Simulation summary

CoPd4Ni2Ag (space group P4mm); GGA-PBEsol; volumetric mass density 11.03 g cm⁻³; average nearest-neighbor distance ⟨d_NN⟩ 2.593 Å; lattice parameter along the a axis 2.699 Å; unit-cell edge length c 14.68 Å; average of the 12 shortest interatomic distances from the Ag site 2.795 Å